Crystal; Space group; Functional; Density [g/cm^3]; Average distance from each atom to its closest neighbor [angstrom]; a [angstrom]; c [angstrom]; Average nearest-neighbor distance at the 4-coordinate Mg site [angstrom]
MgGeAs2; I-42d; r2SCAN; 4.157; 2.482; 5.957; 11.11; 2.612